According to DFT-r2SCAN, RbK3Si8 [P6/mmm] has a minimum plasma frequency over polarization directions of 1.48 eV, a second-highest principal plasma energy divided by the highest of 1, a planar-surface αs of 55 %, a T_vis (daylight, 10 nm thick film) of 92 %, a localized surface plasmon resonance quality factor −ε1/ε2 at 633 nm of 0.00 and a reflectance at 633 nm of 9 %.
According to PBEsol+U, on the structure from r2SCAN+rVV10, rhombohedral SrPa2B2O8 [R-3m, rhombohedral] has an optical dielectric constant of 5.46.